Simulation summary

r2SCAN meta-GGA gives a neutral fluorine vacancy (4-fold site) in orthorhombic silver nickel gallium fluoride AgNi2GaF8 [Cmmm] (24-site supercell, all Δμ = 0 relative to the elemental phases) a formation energy E_f of 3.5 eV.

DFT (PBEsol) gives monoclinic ordered Zn0.25Cd0.75SiAs2 [C2] a V/N of 23 Å^3/atom.